{"formula": "layered hexagonal Al₀.₇₅Sc₀.₂₅N with its layers held flat and As on 2.08% of the anion sites", "case": "zero external stress, random alloy modelled by one Al₃₆Sc₁₂N₄₇As SQS", "xc": "r²SCAN+rVV10", "mean Bader charge on Al atoms [e]": 2.51, "mean Bader charge on Sc atoms [e]": 1.87, "mean Bader charge on N atoms [e]": -2.36, "mean Bader charge on As atoms [e]": -2.09}
{"formula": "non-crystalline Ga-Zn oxide of metal composition Ga:Zn = 5:1", "case": "Ga atom (bonded to 5 O; 3.79 Å from the defect) at interstitial H (charge -1; as a hydroxyl; nearest metals Ga at 2.4 Å, Ga at 2.5 Å, Zn at 2.8 Å, Ga at 2.9 Å and Ga at 3.0 Å)", "xc": "HSE06 on r²SCAN geometries", "remark": "such values missed their lab check; a learned potential made the glass; metals trap two of the electrons; includes a lasting rearrangement of the glass", "⁷¹Ga NMR quadrupolar coupling parameter C_Q [MHz]": 19.1}
{"formula": "dried amorphous SiO2, with strained, exposed Si and 1.4 free OH per nm²", "case": "C atom (bonded to H, 2 C and Hf; one of 10 alike) of intact adsorbed HfCp2Cl2, coverage 0.69 per nm²", "xc": "HSE06 ΔSCF on r²SCAN+rVV10 geometries", "remark": "not checked against measurements; one small patch, and a learned potential made the glass; the surface is metastable, as it has a lower form", "core-level C 1s binding-energy shift (relative to C bonded to H, 2 C and Hf in gaseous HfCp2Cl2) [eV]": 0.60}
{"formula": "baddeleyite-type hafnium oxide", "case": "carbon-yttrium pair (C_O–Y_Hf), charge +2, spin 1/2, on the O site with 3 Hf at a mean 2.08 Å, about C1 symmetry, nucleus: O with 1 C at 1.37 Å, 1 Hf at 2.12 Å and 1 Y at 2.29 Å, 1.37 Å from the atom with the most spin", "xc": "HSE06 hybrid DFT", "smallest-magnitude principal value of the ¹⁷O hyperfine tensor [MHz]": 6.37, "principal component of A(¹⁷O) with the second-largest magnitude [MHz]": 8.11, "¹⁷O principal hyperfine coupling constant (largest in magnitude) [MHz]": -56.7, "core contribution to the ¹⁷O Fermi contact term [MHz]": 16.5}
{"formula": "HZO", "sg": "Pc", "case": "nitrogen-scandium pair (N_O–Sc_Hf), polar orthorhombic phase, Hf and Zr in alternate (001) planes, charge +1, spin 1/2, on the O site with 2 Hf and 1 Zr at a mean 2.11 Å, about C1 symmetry, nucleus: Zr with 7 O at 2.04 to 2.44 Å, 3.25 Å from the atom with the most spin", "xc": "HSE06 hybrid DFT", "remark": "the isotropic part is numerically unsure by about 3 MHz; the isotropic part lacks core polarization", "A(⁹¹Zr) principal value (smallest in magnitude) [MHz]": -11.1, "A(⁹¹Zr) principal value (middle in magnitude) [MHz]": -11.3, "largest-magnitude principal value of the ⁹¹Zr hyperfine tensor [MHz]": -17.4}
{"formula": "free-standing monolayer h-BN with a four-atom hole (one N and its three neighbours) whose 6 rim atoms are O-substituted, plus one adsorbed Sc atom", "xc": "HSE06+rVV10 on r²SCAN+rVV10 geometries", "remark": "the same calculation in r2SCAN+rVV10 missed its lab check", "E_sheet + E_free atom − E_sheet+atom at the most stable site [eV]": 1.14, "ETS − E_free atom for penetration through the sheet [eV]": -1.01, "energy of the lowest-energy site referenced to the adatom on the pristine sheet [eV]": -0.86, "energy difference between the penetration transition state and an adatom on the pristine sheet, positive if the transition state is higher [eV]": -0.73}
{"formula": "protolytic elimination of HI from Ta(OH)₂I₃ + H₂O to form Ta(OH)₃I₂ in the gas phase", "xc": "r²SCAN-D4//ωB97X-D3(BJ)", "remark": "the same calculation in ωB97M-V missed its lab check on transition metals' reaction enthalpies", "enthalpy change from reactants to products at 298 K [kJ/mol]": -13.5}
{"formula": "niobium trialuminide", "sg": "I4/mmm", "case": "nitrogen interstitial defect, most favorable position, N surrounded by 5 Al and 1 Nb atoms, supplied by NH₃ decomposition with H₂ evolution", "xc": "RPBE on rescaled r²SCAN geometries", "remark": "not checked against measurements", "solution energy without ZPE correction [eV]": 1.93, "solution energy including r2SCAN zero-point energy [eV]": 1.52}
{"formula": "wurtzite BeO", "sg": "P63mc", "case": "Nb on Be's site", "xc": "DD-RSH-CAM", "remark": "a charge may not be stable", "minimum stable charge state [e]": -5}
{"formula": "second reaction intermediate of aqueous-phase cleavage of SiH₂F-SiH₃, a silicon cluster model, at the Si-Si bond by the NH₂O⁻ anion", "case": "3 further explicit waters, etchant at 1 mol/L, associative path; at this point: adduct", "xc": "B3LYP-D4/C-PCM", "Si–Si_LG distance (LG: leaving group) [Å]": 2.431}
{"formula": "non-crystalline In-Zn oxide of metal composition In:Zn = 5:1", "case": "Zn atom (bonded to 4 O; 2.36 Å from the defect) (the higher in coupling of 2 such) at an O vacancy holding two H (charge +2; as one H on metal and a hydroxyl; the missing O was bonded to 3 In; nearest metals In at 2.0 Å, In at 2.1 Å, In at 2.3 Å, Zn at 3.4 Å and In at 3.6 Å)", "xc": "HSE06 on r²SCAN geometries", "remark": "such values missed their lab check; a learned potential made the glass", "⁶⁷Zn quadrupole coupling constant (C_Q) [MHz]": 17.5}
{"formula": "C diffusion along the coincidence interface of Mo(110) with Si-terminated 3C-SiC(111)", "case": "6:5 coincidence cell, rotation angle 19.5°, SiC strained by 2.3% and 0.2%", "xc": "DFT (PBEsol)", "remark": "the same calculation in r2SCAN missed its lab check; an idealized interface", "energy of substitutional C relative to the lowest-energy C configuration there [eV]": 1.07, "ΔE(C_i) relative to the most stable C state there [eV]": 0.00}
{"formula": "8-formula-unit CaTiO₃ perovskite supercell with 4 Nd substituted for Ca and 4 Al for Ti", "case": "single quasirandom supercell with P1 symmetry at zero stress, pseudocubic axes a, b, c from shortest to longest", "xc": "DFT (PBEsol)", "remark": "not checked against measurements", "a-axis lattice constant [Å]": 3.773, "b-axis length [Å]": 3.786, "cell parameter along the c axis [Å]": 3.791, "volume per f.u. [Å3]": 54.17}
{"formula": "anatase TiO2", "sg": "I41/amd", "case": "N on O's site, net spin 1 μB at charge 0 and 0 μB at charge -1", "xc": "DD-r²SCAN", "remark": "one charge is never the lowest (negative U); such values missed their lab check", "reorganization energy in charge state 0, from the optimized geometry of charge state -1 [eV]": 1.14, "Huang–Rhys S of the final charge state 0 after a vertical transition at the geometry of charge state -1": 20, "effective phonon energy ħΩ in charge state 0, along the 0/-1 configuration coordinate [meV]": 51, "reorganization energy in charge state -1, from the optimized geometry of charge state 0 [eV]": 1.19, "Huang–Rhys S of the final charge state -1 after a vertical transition at the geometry of charge state 0": 19, "effective phonon energy ħΩ in charge state -1, along the 0/-1 configuration coordinate [meV]": 56}
{"formula": "the gas-phase silylation RhCl3 + Si2Cl6 → Rh(SiCl3)Cl2 + SiCl4", "xc": "ωB97X-D3(BJ)", "remark": "a ground state's spin is unsure", "R_Rh–Cl (reacting bond in reactant 1) [Å]": 2.16, "Rh-Cl Mayer BO (reacting bond, reactant 1)": 1.09, "Rh Hirshfeld charge (first reactant) [e]": 0.47}
{"formula": "reaction IrCl(CO)3* → Ir(CO)3* + Cl* on Si-terminated IrSi(011) (axes b < a < c) precovered with 3.8 N(CH3)2 per nm²", "case": "slab area 1.57 × 10⁻¹⁴ cm² per cell", "xc": "r²SCAN+rVV10//rev-vdW-DF2", "remark": "the same calculation in rev-vdW-DF2 missed its lab check on clean surfaces' barriers; any barrier to entering the layer is left out", "energy of the activated complex relative to the reactant in the gas phase [eV]": -2.84}
{"formula": "GaAl₇N₈", "sg": "Cm", "case": "barium substituting for aluminum, ordered alloy, Wyckoff position 2a, coordinated by 4 N at an average distance of 1.90 Å", "xc": "r²SCAN with HSE06 band edges", "remark": "a further charge may be stable; this method missed its lab check", "most positive thermodynamically stable charge state [e]": 0.00, "minimum stable charge state [e]": -1}
{"formula": "a free-standing (100) film of 6 cation layers cut from polar orthorhombic (Pca21) ZrO2", "case": "polar axis c, 1×2 cell, bare, doped with 2 Dy for Zr and 1 O vacancy per 51 Å² cell, dopants in the outermost cation layer", "xc": "LDA on r²SCAN+rVV10 geometries", "remark": "the same calculation in r2SCAN+rVV10 missed its lab check; the doped film is only metastable; the doped film is only metastable with the dopants in the middle; includes a rearrangement of a face with the dopants in the middle", "Dy segregation energy relative to the film center, negative when favorable [eV per Dy]": -0.456}
{"formula": "Si–O bond cleavage in Si(OSiH₃)₂F-OSiH₃ (a cluster model of SiO₂) by F⁻ in aqueous solution", "case": "1 M etchant, 3 more waters treated explicitly, associative channel", "xc": "LC-ωPBE-D3(BJ)/SMD//B3LYP-D4", "remark": "this method missed its lab check", "ΔG of the adduct intermediate with respect to the separate reactants at 25 °C [kJ/mol]": 13.0}
{"formula": "bare Mo(110)", "case": "F atom (bonded to Si) of intact adsorbed SiF2, coverage 0.89 per nm²", "xc": "RPBE ΔSCF on r²SCAN+rVV10 geometries", "remark": "not checked against measurements", "ΔBE(F 1s) vs. F bonded to Si in SiF₂(g) (adsorbate-free surface work function Φ added) [eV]": -3.24}
{"formula": "3C-silicon carbide", "case": "boron-carbon pair (B_Si–C_Si), minimum-energy configuration at every charge state", "xc": "DD-r²SCAN", "remark": "not checked against measurements", "(0/1+) donor level above the valence band [eV]": 0.44, "pressure coefficient of ε(+1/0) − EV [meV/GPa]": -5, "pressure coefficient of EC − ε(+1/0) [meV/GPa]": 3}
{"formula": "a-InGaZnO₄ terminated by OH at an areal density of 6.9 nm⁻²", "case": "band of the O-H stretch of weakly hydrogen-bonded OH bonded to two Zn (one mode per cell) at the reacting site after the step O-H* + MoO2Cl2 → O-MoO2Cl* + HCl, computational cell 1.2 nm² in area", "xc": "rev-vdW-DF2", "remark": "such values missed their lab check in r2SCAN+rVV10; one small patch, and a learned potential made the glass; the product may have lower forms", "vibrational frequency in the harmonic approximation [cm⁻¹]": 3567}
{"formula": "amorphous oxide with a metal composition of In:Ga:Zn = 2:1:1", "case": "hydroxyl's O at interstitial H (charge -1; with two electrons trapped on metals)", "xc": "LAK ΔSCF on r²SCAN geometries", "remark": "a learned potential made the glass; without the cell's charged background, about 0.2 eV higher per unit of positive charge; most sites may ionize in a larger cell; some sites aren't minima in HSE06; most sites include a lasting rearrangement of the glass; most sites are probably less stable than at charge +1", "O 1s BE shift vs. the defect-free film's O mean (average of 33 sites) [eV]": 1.22, "O 1s binding energy minus its mean over O atoms in the defect-free film, lowest of 33 sites [eV]": 0.14, "O 1s BE shift vs. the defect-free film's O mean (highest of 33 sites) [eV]": 2.59, "mean O 1s binding-energy shift of the 6 sites coordinated by 2 In and 1 Zn, referenced to the mean for O in the defect-free film [eV]": 1.29}
{"formula": "zincblende gallium arsenide", "case": "nitrogen interstitial defect, total magnetic moment 0 μB for q = +1 and 1 μB for q = 0, metastable configuration at q = +1", "xc": "DD-r²SCAN + one-dimensional multiphonon theory with HSE06 coupling", "remark": "one charge would lose its carrier to a band; such values missed their lab check badly, and real capture can be far faster", "σp(T = 300 K) for direct multiphonon capture of a hole at a defect of charge 0 [cm²]": 1e-15}
{"formula": "amorphous oxide with a metal composition of In:Ga:Zn = 2:1:3", "case": "Zn atom (bonded to 4 O; 3.69 Å from the defect) at interstitial H (charge +1; as a hydroxyl; nearest metals In at 2.6 Å, Ga at 2.6 Å, In at 2.7 Å, In at 3.1 Å and In at 3.2 Å)", "xc": "LAK on r²SCAN geometries", "remark": "such values missed their lab check; a learned potential made the glass; includes a lasting rearrangement of the glass", "⁶⁷Zn quadrupole coupling constant (C_Q) [MHz]": 28.1}
{"formula": "Cl adsorbed on free-standing single-layer BiOCl", "xc": "HSE06 hybrid DFT", "remark": "not checked against measurements", "binding energy of the free neutral atom to the sheet (positive if bound) [eV]": 0.21}
{"formula": "wurtzite-type Al₀.₇₅Sc₀.₂₅N with magnesium substituted on 8.33% and silicon on 8.33% of the cation sites", "case": "zero pressure, single Al₂₈Sc₁₂Si₄Mg₄N₄₈ SQS realization, uniform (no nucleation or domain walls) switching through the layered hexagonal structure", "xc": "r²SCAN+rVV10", "mean displacement of the anion sublattice relative to the cation sublattice [Å]": 1.067, "effective charge of an anion over its travel [e]": -3.03}
{"formula": "amorphous Ga₂O₃ (a-Ga₂O₃)", "case": "Ga atom (bonded to 4 O; 3.93 Å from the defect) at an O vacancy holding one H (charge +1; as H on metal; the missing O was bonded to 3 Ga; nearest metals Ga at 1.6 Å, Ga at 2.8 Å, Ga at 3.0 Å, Ga at 3.1 Å and Ga at 3.3 Å)", "xc": "LAK on r²SCAN geometries", "remark": "such values missed their lab check; a learned potential made the glass", "⁷¹Ga NMR quadrupolar coupling parameter C_Q [MHz]": 15.4}
{"formula": "SiI₄* → SiI₃* + I* step on ZrSi₂(021) with Si termination and axes c < a < b", "xc": "r²SCAN+rVV10//rev-vdW-DF2", "remark": "the same calculation in rev-vdW-DF2 missed its lab check; it probably has a faster way to split", "Ea from the adsorbed reactant [eV]": 0.18, "energy of the activated complex relative to the reactant in the gas phase [eV]": -1.33}
{"formula": "amorphous In-Ga-Zn oxide (In:Ga:Zn = 2:3:1)", "case": "12 O atoms (those within 4 Å of the defect) at an O vacancy holding one H (charge +1; as H on metal; the missing O was bonded to 2 Ga and 1 Zn; nearest metals Ga at 1.7 Å, Zn at 2.2 Å, Ga at 2.2 Å, Zn at 2.8 Å and Ga at 3.2 Å)", "xc": "r2SCAN meta-GGA", "remark": "not checked against measurements; a learned potential made the glass; includes a lasting rearrangement of the glass; without the cell's charged background, about 0.2 eV higher per unit of positive charge", "site-averaged initial-state O 1s CLBE shift relative to the same sites without the defect [eV]": 0.31}
{"formula": "IrO2", "sg": "P42/mnm", "case": "interstitial I, most stable site, I next to 3 O and 1 Ir, host Ir displaced off the lattice sites, I taken from I2 gas", "xc": "r²SCAN+rVV10 on rescaled r²SCAN geometries", "remark": "not checked against measurements; the small cell strains the interstitial, raising its energy", "solution energy without ZPE correction [eV]": 8.41, "solution energy including r2SCAN zero-point energy [eV]": 8.44}
{"formula": "diamond-cubic germanium", "sg": "Fd-3m", "case": "carbon-indium pair (C_Ge–In_Ge), minimum-energy configuration at every charge state", "xc": "r2SCAN meta-GGA", "lowest eigenvalue of the elastic dipole tensor in charge state -1, with the Fermi level at the VBM (positive for lattice expansion) [eV]": -7.8, "P2 (principal elastic dipole components ordered P1 ≤ P2 ≤ P3, positive = expansive), q = -1, EF = E_VBM [eV]": -7.8, "P1 in the -1 charge state for EF = Ev (elastic dipole principal values ordered P1 ≥ P2 ≥ P3, positive for dilatation of the crystal) [eV]": -6.0}